| Formula | Symmetry | Theory | ρ [g/cm^3] |
|---|---|---|---|
| ordered W<sub>0.5</sub>Mo<sub>0.5</sub>IBr<sub>2</sub> | C2 | r2SCAN+U | 4.96 |